According to r2SCAN meta-GGA, self-trapped holes (a peroxide at charge +2) in amorphous InGaZnO4 (cooled at 3 K/ps) (charge +2, as a peroxide ion, with O bonded to Zn at 2.23 Å, In at 2.26 Å, In at 2.30 Å, and O bonded to Ga at 1.97 Å, Zn at 2.12 Å, Zn at 2.41 Å) (remark: a learned potential made the glass) has a O-O bond length of 1.498 Å, a highest harmonic wavenumber of the defect's atoms, with the host held of 824 cm-1 and a mean Bader charge of that O of -0.70 e.

At the HSE06-D3//r2SCAN+rVV10 level, AlMe3 adsorbed on α-cristobalite SiO2(101) with 4.9 OCH3 per nm² (coverage 0.61 × 10¹⁴ cm⁻², molecular state) (remark: not checked against measurements; at best metastable, as a reacted form is lower in r2SCAN+rVV10) shows an adsorption energy (against half a free Al2Me6 molecule) of -0.47 eV.

At the RPBE + a wind-force scattering model level, the jump of one host Si atom into a neighboring Si vacancy in ZrSi (space group Cmcm) (3.76 Å jump with fractional vector 0, 0, -1) (remark: the same calculation in r2SCAN missed its lab check; its sign is often wrong in transition metals) shows an electron-wind coefficient K, the wind's effective charge times the resistivity (negative if pushed along the electron flow) (current along the jump) of 207 μΩ cm.

At the r2SCAN+rVV10 level, a rearranged form of fluorinated monoclinic HfO2(-111), with F, after replacing 1.5 O per nm² by 2 F each (1.31 nm² cell) (remark: a rebuilt layer, which a real surface needn't reach; from a provisional projection) shows a mean ICOHP of the intact back bonds to F, O before the modification (surface Hf bonded to 1 F of the added atoms) of -4.06 eV and a mean ICOHP of the intact back bonds to F, O after the modification (surface Hf bonded to 1 F of the added atoms) of -4.18 eV.

According to transition-state theory on ωB97M-V//r2SCAN+rVV10 with a CCSD(T) cluster correction, the reaction Ge2H6(g) + H* → GeH3* + GeH4(g) (exchange with a surface group; the molecule's Ge atom gives one of its own H atoms to the leaving group, and takes the surface's) at a surface Si atom on H-covered Si(001)-2×1, strained by +3.0% in its plane (2.51 nm² cell) (remark: not checked against measurements) has a log10 of the rate constant of crossing the barrier in s⁻¹ (from the adsorbed state, 800 °C) of 5.3 and a log10 of the rate constant of crossing the barrier in s⁻¹ (from the adsorbed state, 1000 °C) of 6.7.

According to RPBE ΔSCF on r2SCAN+rVV10 geometries, a C atom (bonded to 3 H and C) of intact adsorbed RuCpEt(CO)2 on Ru(0001)-p(2×2)-O (θ = 1/4, hcp sites) (adsorbed at an areal density of 0.99/nm²) (remark: its lab check passed, but had no case like this; at best metastable, as a reacted form is lower; the hole is probably overscreened in this small cell) has a core-level C 1s binding energy (from the Fermi level, calibrated to one measured line) of 284.70 eV.

At the r2SCAN-D4//ωB97X-D3(BJ) level, the removal of one fluorine atom from an isolated InF(OH)2 molecule to leave In(OH)2 (remark: not checked against measurements) shows a bond dissociation energy at 0 K of 4.49 eV.

According to r2SCAN meta-GGA, diffusion of interstitial magnesium in WC (tungsten monocarbide) (space group P-6m2, hexagonal) has a Bader charge of Mg (in the lowest state) of 1.53 e, a magnetic moment of Mg (in the lowest state) of 0.0 μB, a relaxation volume (in the lowest state) of 14.3 Å³, a shortest Mg-C distance (in the lowest state) of 1.87 Å and a shortest Mg-W distance (in the lowest state) of 2.33 Å.

According to PBEsol + Boltzmann transport with a constant relaxation time, SrPd2Si2 (space group I4/mmm) (r2SCAN structure) (remark: the same calculation in r2SCAN missed its lab check on Hall coefficients for a constant mean free path; a component's sign depends on the scattering that is assumed) has an ordinary weak-field Hall coefficient at 295 K (negative if electron-like) (field along a) of 1.06 ×10⁻¹⁰ m³/C, an ordinary weak-field Hall coefficient at 295 K (negative if electron-like) (field along c) of -0.379 ×10⁻¹⁰ m³/C and an ordinary weak-field Hall coefficient at 295 K (negative if electron-like) (averaged over directions) of 0.583 ×10⁻¹⁰ m³/C.

According to ωB97M-V//ωB97X-D3(BJ), gaseous TaHCl4 (name: tetrachlorohydridotantalum) has a Cl 3p share of the orbital emptied by vertical ionization of 63 %, a H 1s share of the orbital emptied by vertical ionization of 22 %, a Ta 5d share of the orbital emptied by vertical ionization of 11 % and a root-mean-square radius of the orbital emptied by vertical ionization of 2.2 Å.

At the r2SCAN meta-GGA level, an O atom (bonded to 4 In; 3.01 Å from the defect) at interstitial H (charge +1; as a hydroxyl; nearest metals In at 2.7 Å, In at 2.8 Å, In at 2.9 Å, In at 3.0 Å and In at 3.1 Å) in In-Ga-Zn oxide (amorphous, 4:1:1 metal atomic ratio) (remark: not checked against measurements; a learned potential made the glass; includes a lasting rearrangement of the glass; without the cell's charged background, about 0.2 eV higher per unit of positive charge; with the core hole its sign may differ) shows an initial-state O 1s binding-energy shift (relative to its element's mean in the defect-free film) of 0.16 eV and an initial-state O 1s binding-energy shift (relative to the same atom without the defect) of -0.56 eV.

According to DFT-LDA, the antipolar Pbca phase of Hf0.5Zr0.5O2 with Ca substituted on 3.12% of the cation sites and 1.56% of the O sites vacant for charge compensation (epitaxial constraint: polar phase (001), biaxial strain -2%, orientation of lowest energy for this phase, 1 SQS, Zr16Hf15CaO63) (remark: not checked against measurements) has an energy relative to the polar Pca21 film of -45.3 meV per formula unit.

At the harmonic transition-state theory on RPBE//rev-vdW-DF2 level, the dissociation of adsorbed SiH3CH3 into adsorbed SiH2CH3 and adsorbed H on the Si-terminated (021) surface of C49-TiSi2 (indexed with a < c < b) (remark: DFT didn't follow the whole path; the reactant is unbound in this method, so this means little) shows a log10 of the forward rate constant in s⁻¹ (200 °C) of 10.4, a log10 of the forward rate constant in s⁻¹ (300 °C) of 10.6 and a log10 of the forward rate constant in s⁻¹ (400 °C) of 10.8.

According to r2SCAN-D4//ωB97X-D3(BJ), the gas-phase dissociative ionization e⁻ + RuHF → RuF + H⁺ + 2 e⁻ (remark: not checked against measurements; a ground state's spin is unsure) has a thermochemical threshold energy at 0 K of 16.47 eV.

According to r2SCAN+rVV10//rev-vdW-DF2, the cyclic adsorbate cyclo[CH(CH2CH3)CH2CH2CH2CH2CH2] on a Mo(321) slab (remark: the same calculation in rev-vdW-DF2 missed its lab check) has an adsorption energy (negative if bound) of -1.19 eV and a formation energy (against CH4(g) and H2(g)) of 4.52 eV.

According to LDA on r2SCAN geometries, the four-layer ABAB-stacked (hexagonal) inclusion on (111) in InP (indium monophosphide) (space group F-43m, cubic) (both interfaces combined) has a step in an electron's potential energy across the fault (going towards the cation face) of 0.034 eV.